HISS gives substitutional Zn on the Si site near the a-SiO₂/a-InGaZnO₄ interface, model 2 (site in the amorphous SiO₂ film, 1.6 Å off interface 2, CN = 4 (O)) (remark: one site in one model; a metastable level in HSE06; includes a wider rearrangement of the stack; not converged with the cell's size; the same calculation in HSE06 missed its lab check) a 0/-1 CTL referenced to the VBM of amorphous InGaZnO₄ of 1.86 eV and a -1/-2 CTL referenced to the VBM of amorphous InGaZnO₄ of 1.52 eV.